Computed values

[r2SCAN] Cu2OSe [#9]: mean density of states in a window of roughly ±0.2 eV centred on EF = 0.857 states/eV per atom
[PBEsol] Ga2Al2PAsSb2 [#38]: shear modulus (VRH average) = 35.86 GPa, polycrystalline Young's modulus (Hill) = 90.47 GPa, highest phonon frequency at q = 0 for the cell used in the calculation = 379.6 cm-1, mixing energy relative to Ga4PAsSb2 and Al4PAsSb2 in the Amm2 structure = 3.764 meV atom⁻¹, Hill-averaged Poisson ratio = 0.261, empirical-model Hv = 5.415 GPa